amorphous indium zinc oxide with an atomic In:Zn ratio of 1:3, Zn atom (bonded to 4 O; 2.94 Å from the defect) at interstitial H (charge -1; as a hydroxyl; nearest metals In at 2.6 Å, Zn at 2.7 Å, In at 2.7 Å, Zn at 2.9 Å and Zn at 2.9 Å)
functional: r²SCAN
remark: such values missed their lab check; a learned potential made the glass; it may ionize in a larger cell; metals trap two of the electrons, and in HSE06 such forms are almost never as stable as charge +1; includes a lasting rearrangement of the glass
quadrupole coupling C_Q of ⁶⁷Zn: -20.1 MHz
field-gradient asymmetry η: 0.23

magnesium aluminum oxide spinel (#227), substitutional yttrium impurity at the magnesium site, μ_i = μ_i(pure element) for every species
functional: rev-vdW-DF2 with HSE06 band edges
remark: not checked against measurements
formation energy with Fermi level in mid gap: -0.32 eV
most stable charge with Fermi level in mid gap: 1 e

elementary step WOI3* + * → WI3* + O* on W(110)
functional: RPBE//rev-vdW-DF2
remark: further bonds break past the saddle
activation barrier from the adsorbed reactant: 0.28 eV

gaseous C2F3Br, name: bromotrifluoroethylene
functional: binary-encounter-Bethe (BEB) theory on Hartree-Fock orbitals with an ωB97M-V threshold
remark: this method missed its lab check
peak total electron-impact ionization cross section: 9.13 Å²

monoclinic (P21/c) HfO2 with Al on 3.12% of the cation sites, Y on 3.12% of the cation sites and compensating vacancies on 1.56% of the O sites, stress-free, one quasi-random Hf30AlYO63 cell
functional: r²SCAN+rVV10
effective coordination number of Al: 4.9
mean bond length of Al: 1.907 Å
effective coordination number of Hf: 6.7
mean bond length of Hf: 2.123 Å
effective coordination number of Y: 6.7
mean bond length of Y: 2.250 Å

Al adatom at a close-packed Ag(100) step
functional: transition-state theory on RPBE with r²SCAN+rVV10's prefactor
remark: the same calculation in r2SCAN+rVV10 missed its lab check on barriers
rate per path of descending the step by a hop (25 °C): 9.2 s⁻¹
rate per path of descending the step by a hop (100 °C): 2200 s⁻¹
rate per path of descending the step by a hop (250 °C): 1.2e+06 s⁻¹
rate per path of descending the step by a hop (400 °C): 3.7e+07 s⁻¹

polar orthorhombic (Pca21) ZrO2 with uncompensated vacancies on 1.56% of the O sites, (111) film at +2% biaxial strain, Zr32O63 cell, uniform polarization reversal with the polar and spacer layers swapping roles
functional: DFT-LDA
remark: not checked against measurements
switching barrier: 29.4 meV per formula unit
energy of the reversed state relative to the start, with the dopants left in place: 6.8 meV per formula unit
spontaneous polarization (half the charge switched along c): 52.1 μC/cm²

Au (gold) (#225), calcium diffusion via vacancies, occupying the Au lattice site, associated with a missing Au atom
functional: r²SCAN
remark: this method missed its lab check on differences between solutes
activation energy of diffusion with equilibrium vacancies: 0.76 eV
activation energy of diffusion at a fixed vacancy concentration: 0.33 eV

hafnon (hafnium orthosilicate), boron–yttrium complex (B_Si–Y_Hf), global-minimum configuration found for each charge state
functional: r²SCAN
remark: the supercell may bias an open shell's anisotropy; not checked against measurements
lowest principal value of the elastic dipole (positive if it expands the crystal) (charge -1, Fermi level at the valence band top): 3.5 eV
middle principal value of the elastic dipole (positive if it expands the crystal) (charge -1, Fermi level at the valence band top): 4.2 eV
highest principal value of the elastic dipole (positive if it expands the crystal) (charge -1, Fermi level at the valence band top): 4.4 eV

a-InGaZnO4 terminated by OH at an areal density of 6.9 nm⁻², band of the antisymmetric C-H stretch of CH2 bonded to C and N (2 modes per cell) at the reacting site before the step O-SiH2(NEt2)* + H2O → O-SiH2(OH)* + HNEt2 (earlier: SiH2(NEt2)2 binds at O-H and loses NEt2 as HNEt2), computational cell 1.2 nm² in area
functional: GGA-PBEsol
remark: such values missed their lab check in r2SCAN+rVV10; one small patch, and a learned potential made the glass
harmonic wavenumber (intensity-weighted mean): 2969 cm-1

short-circuited Ir(111)/Hf0.5Zr0.5O2(111)/Ir(111) capacitor with the film in the ferroelectric Pca2_1 phase, 6 cation planes thick, ordered alloy, fcc Ir strained to fit the film, abrupt single-domain model, polarization counted from cubic fluorite, with 1/2 N added for each outermost cation at its top interface, at the bottom electrode
functional: LDA on r²SCAN+rVV10 geometries
remark: the same calculation in r2SCAN+rVV10 missed its lab check; includes any change in the interface's bonding
change in the electron barrier on polarization switching (pointing away from the electrode minus toward it): -0.15 eV

a (110) superlattice of perovskite BaTiO3 and BaZrO3, 3 and 1 cation planes in turn, stress-free
functional: DFT-LDA
remark: not checked against measurements
energy relative to 0.75 perovskite BaTiO3 + 0.25 perovskite BaZrO3: 26.1 meV per formula unit

α-cristobalite SiO2(101) surface with 4.9 single silanol groups per nm², band of the bend of OH bonded to Si (mixed with the Si-O stretch of OH bonded to Si; motion of the slab's own bonds; one mode per cell) at the reacting site before the step O-H* + Ir(MeCp)(chd) → O-Ir(chd)* + MeCpH (chd = 1,3-cyclohexadiene), computational cell 1.6 nm² in area
functional: GGA-PBEsol
remark: not checked against measurements
infrared intensity (per cell, field normal to the surface): 6.5 km/mol

SiI2N(CH3)2 bound to the Si-terminated (210) face of HfSi (unit cell with b < c < a)
functional: r²SCAN+rVV10//rev-vdW-DF2
remark: the same calculation in rev-vdW-DF2 missed its lab check; some starts fell apart, so it may be short-lived
formation energy (against CH4(g), NH3(g), SiH4(g), HI(g) and H2(g)): -2.26 eV

coherent, periodic multilayer of rock-salt-type MgO and ZnO with layers parallel to (001), 2/2 stacking of cation planes, stress-free, space group P4/nmm, pseudocubic axes a ≤ b, single domain, 0 K, fixed strain
functional: r²SCAN+rVV10 with PBEsol's Born charges and ε∞
remark: not checked against measurements; r2SCAN+rVV10 misses the rise in permittivity seen in real (Be,Mg)O films
permittivity between fields of ±1 MV/cm (normal to the layers): 13.5
polarization induced by 1 MV/cm (normal to the layers): 1.11 μC/cm²
energy density stored at 1 MV/cm (normal to the layers): 0.55 J/cm³

4H-SiC (P63mc), F on C's site next to Mg on Si's site, 4H polytype, charge -1, Cs symmetry, atom: the defect's F, with 1 Si and 1 Mg as neighbours
functional: RPBE at r²SCAN's lattice
single-atom (Einstein) wavenumber (stiffest axis, with all other atoms held): 615 cm-1

aqueous conversion of [Ag(C3H2O4)2]³⁻ (linear, singlet, ligand bound by 2 carboxyl O) to [Ag(C3H2O4)2]³⁻ (T-shaped, singlet, ligand bound by 3 carboxyl O), ligand, in any protonation state: malonate
functional: r²SCAN-D4/SMD//B3LYP-D4 with no outer waters
remark: not checked against measurements
standard Gibbs energy change at 25 °C: 1.7 kJ/mol

wurtzite AlN with 12.5% Mg and 12.5% Ge on the cation sublattice, σ = 0, Al36Mg6Ge6N48 SQS (one configuration), homogeneous P reversal, wurtzite → h-BN-like → inverted wurtzite
functional: GGA-PBEsol
remark: not checked against measurements
switching barrier: 203.2 meV per formula unit
energy of the reversed state relative to the start, with the dopants left in place: -3.3 meV per formula unit
spontaneous polarization (half the charge switched along c): 132.1 μC/cm²

short-circuited Cr(110)/Hf0.5Zr0.5O2(001)/Cr(110) capacitor with a polar Pca2_1 film, 8 cation planes thick, ordered alloy, bcc Cr strained to fit the film, abrupt single-domain model, polarization counted from cubic fluorite, polarized from bottom to top, with one O moved from the film's outermost layer into the electrode at the top interface, one per 79 Å², neutral cell
functional: PBEsol on r²SCAN+rVV10 geometries
remark: the same calculation in r2SCAN+rVV10 missed its lab check; the electrode is strained by up to 5.4%
energy to move that O into the electrode: 2.65 eV

reactant complex of the gas-phase insertion Al(CH3CH(CH3)O)(CH3)2 + GeH2 → Al(CH3CH(CH3)O)(GeH2CH3)(CH3), S = 0
functional: ωB97X-D3(BJ)
Al-C distance (bond that the reaction breaks): 1.95 Å
Al-C Mayer bond order (bond that the reaction breaks): 1.11
Al-Ge distance (bond that the reaction forms): 2.78 Å
Al-Ge Mayer bond order (bond that the reaction forms): 0.25
Ge-C distance (bond that the reaction forms): 4.00 Å
Ge-C Mayer bond order (bond that the reaction forms): 0.00

Si-H scission in the SiGe cluster model SiH(GeH3)2-H by HF in the presence of H3O⁺ in water, 3 more waters included explicitly, 1 mol dm⁻³ etchant with its components already associated, proceeds directly with no adduct
functional: PBE0-D3(BJ)/SMD//B3LYP-D4
remark: this method missed its lab check
Gibbs energy barrier at 25 °C (largest rise from the reactants or any minimum reached first): 97.5 kJ/mol
log10 of the Eyring rate per bond in s⁻¹ (25 °C, 1 mol/L of preassociated etchant): -4.3

F dopant at the O site of amorphous In-Ga-O with cation ratio In:Ga = 2:1, mean across sites
functional: HSE06 (relaxed in HSE06)
remark: a learned potential made the glass; not checked against measurements; a lower hop is often missed; one hop doesn't show how mobile it is; the sites that gave a value needn't be typical
lowest single-hop barrier (charge +1, F moves to another place): 1.42 eV

alpha-aluminium oxide (#167), iridium interstitial, global-minimum configuration found for each charge state
functional: HSE
remark: not checked against measurements
relaxation volume (charge +1, Fermi level at the valence band top): 20.1 Å³
relaxation volume (charge +1, Fermi level at the conduction band bottom): 28.3 Å³
slope of the formation energy with tensile biaxial strain in the (001) plane (charge +1, Fermi level at the valence band top): -349 meV/%
slope of the formation energy with tensile strain under uniaxial stress along [100] (charge +1, Fermi level at the valence band top, minimum over orientations): -162 meV/%
slope of the formation energy with tensile strain under uniaxial stress along [100] (charge +1, Fermi level at the valence band top, maximum over orientations): -97 meV/%

SiH3N(CH3)2 on CH3-covered, Si-terminated TaSi2(10-12) (CH3 coverage 7.9 nm⁻²), slab area 1.53 × 10⁻¹⁴ cm² per cell
functional: r²SCAN+rVV10//rev-vdW-DF2
remark: the same calculation in rev-vdW-DF2 missed its lab check on clean surfaces; the surface itself rearranges; an adsorbed state may be short-lived; it may split as it lands; the layer has a lower arrangement that the search missed; it binds differently on the clean surface
change in adsorption energy from the clean surface (positive if weaker): 1.33 eV

Σ7 (321) symmetric tilt boundary about [-111] in CsCl-type RuAl with tungsten in place of ruthenium, solute coverage of 3.0 nm⁻²
functional: PBEsol + Landauer transport
remark: the same calculation in r2SCAN missed its lab check on pure metals' clean boundaries; the solute changed the boundary's structure; may not be converged
specific resistance added to the clean boundary's: 0.47 fΩ m²
specific resistance: 1.53 fΩ m²
mean electron reflection probability: 67.7 %
Landauer conductance per area: 0.4414 ×10¹⁵ S/m²

In-site-doped InSb (F-43m) with 4.5×10²⁰ Hg atoms per cm³ (3.12% of that sublattice), without spin-orbit coupling, r2SCAN+rVV10 cell size and shape kept as before doping, periodically spaced neutral dopants
functional: r²SCAN
remark: the same calculation in HSE06 missed its lab check
rise of the absorption edge: 0.347 eV
optical effective mass of the holes: 0.373 m_e
unscreened plasma energy: 1.29 eV

(111) surface of TiN with a full oxygen overlayer where the next nitrogen layer would lie and hydrogen on every third oxygen atom, C atom (in C2H5Zn; bonded to 3 H and C) of the adsorbed product of the step O-H* + ZnEt2 → O-ZnEt* + C2H6, at a coverage of 1.08/nm²
functional: r²SCAN on r²SCAN+rVV10 geometries
remark: an idealized termination; the product may have lower forms
Bader charge of C (ground state): -0.03 e

wurtzite aluminium nitride (#186), boron–nitrogen complex (B_Al–N_i), charge +3, Cs symmetry, local vibrational mode: the 4th highest of 5
functional: r²SCAN
remark: the structure may be metastable in r2SCAN
share of the mode's kinetic energy (on the defect's B): 0.37
share of the mode's kinetic energy (on an N 1.35 Å from the defect's N): 0.19
share of the mode's kinetic energy (on an N 1.45 Å from the defect's B, the higher in share of 2 such): 0.12
share of the mode's kinetic energy (on an N 1.45 Å from the defect's B, the lower in share of 2 such): 0.12
share of the mode's kinetic energy (on the defect's N): 0.10
share of the mode's kinetic energy (on an N 1.30 Å from the defect's N): 0.04

HfZrO4 (hafnium zirconate) (#7), lanthanum–tungsten complex (La_Zr–W_Hf), polar orthorhombic phase, Hf and Zr in alternate (001) planes, charge -2, spin 3/2, about C1 symmetry, nucleus: La with 8 O at 2.21 to 2.83 Å, part of the defect, 3.65 Å from the atom with the most spin
functional: PBEsol on HSE06 geometries
remark: hardly checked against measurements for such a metal; the isotropic part lacks core polarization
isotropic ¹³⁹La hyperfine coupling a: 0.55 MHz
axial ¹³⁹La hyperfine coupling b (A∥ = a + 2b): -0.31 MHz

bare wurtzite ZnO(10-10), ordered monolayer of the carboxylic acid C13H26O2 (R-COOH → RCOO* + H*, R = dodecyl, H* on a surface anion)
functional: r²SCAN+rVV10 on rev-vdW-DF2 geometries
remark: this kind of calculation missed its lab check
packing density with the lowest energy per molecule (out of 2.98, 3.98 and 4.47): 2.98 molecules/nm²

N2 molecule at an interstitial site in amorphous InGaZnO with an In:Ga:Zn ratio of 2:1:3, void-adjacent site average
functional: HISS + transition-state theory with r²SCAN prefactors
remark: a learned potential made the glass; not checked against measurements; a lower hop is often missed; one hop doesn't show how mobile it is
log10 of the lowest-barrier hop's rate per second (charge 0, N2 moves to another place, at 100 °C): -11.2
log10 of the lowest-barrier hop's rate per second (charge 0, N2 moves to another place, at 250 °C): -4.3
log10 of the lowest-barrier hop's rate per second (charge 0, N2 moves to another place, at 400 °C): -0.6

interstitial H in amorphous In-W oxide (In:W = 14:1), 156-atom sample no. 3
functional: HSE06 (relaxed in HSE06)
remark: a learned potential made the glass; the activation energy is too high, to judge by measurements on In-Ga-Zn oxides
long-range migration barrier from the deepest site (charge +1): 1.33 eV